Calculated properties

Q: What does LDA give for Co₅PtNi₂ in I4/mmm?
A: The density of states within about 0.4 eV of the Fermi level is 1.242 states/eV per atom, the spin polarisation near the Fermi level is -57.12 % and the largest spin moment on one atom is 1.752 μB.